Calculated properties

orthorhombic Lu₂PbO₄ (space group #63); r²SCAN; net spin moment: 0.0 μ_B/atom
tetragonal SnPdRhFe (space group #119); r²SCAN; net spin moment: 0.9 μ_B/atom